{"compound": "SnO2 (amorphous)", "system": "reaction Sn-O + HCl → Sn-Cl + H-O of one molecule with one Sn-O bond, product, from one representative scissile bond (2.05 Å) with the attacked Sn centre bound to 6 O and the leaving-group O bound to 3 Sn at 102° and 130° to the scissile bond", "method": "r²SCAN+rVV10", "remark": "a learned potential made the glass; other bonds change too; the molecule falls apart with no barrier", "Bader charge of the attacked Sn [e]": 2.51, "Bader charge of the leaving O [e]": -1.33, "Bader charge of the molecule's Cl [e]": -0.63, "Bader charge of the transferred H [e]": 0.66}